Simulation summary

formula, case, method, remark, result
F-terminated α-Al₂O₃(0001) (10.2 F/nm²), "top Al atom (originally bonded to 3 F and 3 O) carrying 3 acnac (the surface has 3 F fewer; acnac = 4-iminopent-2-en-2-olate), in a rebuilt form of the surface, 1.37 nm² cell", r²SCAN+rVV10, "a state may be metastable; crowded by its periodic images; the surface has many rebuilt forms, and lower ones may exist", Bader charge of the Al atom 2.60 e; total Bader charge of the ligands -2.53 e; Al atom outward displacement 0.07 Å; smallest bond length linking the aluminum atom to the surface 1.87 Å; no. of Al-surface bonds left 3
rock-salt lead(II) selenide, aluminum substitutional on lead (Al_Pb), r²SCAN+rVV10, -, "Q_Bader(Al), q = +1 2.22 e"
clean InSb(110), "neutral Al atom on In's site, 1.80 nm² cell", r²SCAN+rVV10, -, "Bader charge of Al in the top atomic layer 1.60 e; Bader atomic charge of Al in layer 2 1.76 e; third-layer Al Bader charge 1.78 e; atoms-in-molecules charge of Al, fourth atomic layer 1.79 e; Al Bader charge, sixth atomic layer 1.79 e"